With r²SCAN+D3(BJ), we obtain for HgB2C8N8 (P-3m1, #164) ((0001)-plane biaxial strain: +1.5%) (remark: without LO-TO splitting) a highest phonon wavenumber at q = 0 (without LO–TO splitting) of 2333 1/cm.
Calculations on AlSc2In (Pmmm) (on the lattice of MgSc2In) with r2SCAN meta-GGA (remark: without LO-TO splitting) yield a highest phonon wavenumber at q = 0 (without LO–TO splitting) of 227 1/cm.